Calculated properties

K4F3Br (Pmmm) by SOGGA11 (remark: doubtful) → direction-averaged hole mass m_h (harmonic mean) 6.759 mₑ
NaGaSe₂ (Ibam) by SCAN → direction-averaged hole mass m_h (harmonic mean) 0.616 mₑ